Simulation summary

PET-OMat-S (machine-learned potential) gives Ta2Cr (P4/nmm) an atomic volume of 16.1 A^3/atom.